With r2SCAN, we obtain for amorphous Zr0.84La0.16O1.35N0.38 (remark: a learned potential made the glass) a static relative permittivity of 25.9.

Calculations on amorphous Si0.64Mg0.36O0.77N0.58 with r2SCAN (remark: a learned potential made the glass) yield a static relative permittivity of 8.31.

Calculations on amorphous ZrO2-Al2O3-SiO2 (molar ratio 68.9:11.1:20) with r2SCAN (remark: a learned potential made the glass) yield a static relative permittivity of 16.0.

With r2SCAN, we obtain for amorphous Ge31Sb13Se56 (remark: a learned potential made the glass) a static relative permittivity of 18.0.

Calculations on amorphous Hf0.86Zr0.14O1.41N0.4 with r2SCAN (remark: a learned potential made the glass) yield a static relative permittivity of 23.0.

Calculations on amorphous N54Si46 at 2.994 g/cm³ with r2SCAN (remark: a learned potential made the glass) yield a static relative permittivity of 9.71.

With r2SCAN, we obtain for amorphous Al0.52Si0.48O0.75N0.66 (remark: a learned potential made the glass) a static relative permittivity of 8.08.

Calculations on amorphous Si0.7B0.3O1.23N0.41 with r2SCAN (remark: a learned potential made the glass) yield a static relative permittivity of 4.47.

Calculations on amorphous In2O3-Ga2O3-SnO2-WO3 (molar ratio 59.8:11.1:20.5:8.5) with r2SCAN (remark: a learned potential made the glass) yield a static relative permittivity of 16.0.

With r2SCAN, we obtain for amorphous SiO2-doped TeO2 (11 mol% SiO2) (remark: a learned potential made the glass) a static relative permittivity of 19.2.

With r2SCAN, we obtain for amorphous ZnO-In2O3-Ga2O3-SiO2 (molar ratio 49:21.1:15:15) (remark: a learned potential made the glass) a static relative permittivity of 12.8.

With r2SCAN, we obtain for amorphous Si0.79Ba0.11Mg0.1O0.65N0.76 (remark: a learned potential made the glass) a static relative permittivity of 8.23.

Calculations on amorphous Al2O3/In2O3-doped ZnO (6.8 mol% Al2O3 and 6.8 mol% In2O3) with r2SCAN (remark: a learned potential made the glass) yield a static relative permittivity of 11.8.

With r2SCAN, we obtain for amorphous Si0.68Ca0.32O1.26N0.28 (remark: a learned potential made the glass) a static relative permittivity of 8.04.

With r2SCAN, we obtain for amorphous S67Si33 (remark: a learned potential made the glass) a static relative permittivity of 4.64.

Calculations on amorphous Se58Si23Ge19 with r2SCAN (remark: a learned potential made the glass) yield a static relative permittivity of 10.3.

With r2SCAN, we obtain for amorphous Hf0.83Sr0.09Si0.08O0.82N0.73 (remark: a learned potential made the glass) a static relative permittivity of 21.3.

With r2SCAN, we obtain for amorphous Te35Se32Ge26S7 (remark: a learned potential made the glass) a static relative permittivity of 16.9.

Calculations on amorphous Si0.64Zr0.25Al0.11O0.83N0.74 with r2SCAN (remark: a learned potential made the glass) yield a static relative permittivity of 10.9.

With r2SCAN, we obtain for amorphous Te72In18Sb10 (remark: a learned potential made the glass) a static relative permittivity of 34.0.

Calculations on amorphous Al63Mg37 oxide with r2SCAN (remark: a learned potential made the glass) yield a static relative permittivity of 9.16.

Calculations on amorphous S61Ge21Te18 with r2SCAN (remark: a learned potential made the glass) yield a static relative permittivity of 8.66.

Calculations on amorphous La2O3-Y2O3 (37 mol% Y2O3, balance La2O3) with r2SCAN (remark: a learned potential made the glass) yield a static relative permittivity of 22.6.

Calculations on amorphous Al0.79Si0.13Hf0.08O1.05N0.37 with r2SCAN (remark: a learned potential made the glass) yield a static relative permittivity of 9.56.

Calculations on amorphous Ga50Sn50 oxide with r2SCAN (remark: a learned potential made the glass) yield a static relative permittivity of 12.9.

Calculations on amorphous SiO2-B2O3 (molar ratio 68.4:31.6) with r2SCAN (remark: a learned potential made the glass) yield a static relative permittivity of 3.61.

Calculations on amorphous SiO2-ZnO (molar ratio 71:29) with r2SCAN (remark: a learned potential made the glass) yield a static relative permittivity of 5.32.

With r2SCAN, we obtain for amorphous Al0.77Hf0.17Sr0.06O1.4N0.11 (remark: a learned potential made the glass) a static relative permittivity of 10.8.

Calculations on amorphous Ta2O5-Al2O3-HfO2-SiO2 (molar ratio 36.7:30:21.7:11.7) with r2SCAN (remark: a learned potential made the glass) yield a static relative permittivity of 11.9.

Calculations on amorphous CaO/P2O5-doped SiO2 (13.6 mol% CaO and 4.7 mol% P2O5) with r2SCAN (remark: a learned potential made the glass) yield a static relative permittivity of 5.15.

With r2SCAN, we obtain for amorphous SnO2-GeO2-In2O3 (molar ratio 57.9:32.8:9.3) (remark: a learned potential made the glass) a static relative permittivity of 13.0.

Calculations on amorphous Ti53Ta47 oxide with r2SCAN (remark: a learned potential made the glass) yield a static relative permittivity of 21.9.